Simulation summary

Task: estimate the DFT (r2SCAN) result for ZrCuAgAl (space group F-43m).
Answer: average interband ε₂ between 800 and 2500 nm 11

Task: estimate the DFT (r2SCAN) result for Zr<sub>3</sub>In<sub>7</sub> (space group C2/m).
Answer: average interband ε₂ between 800 and 2500 nm 35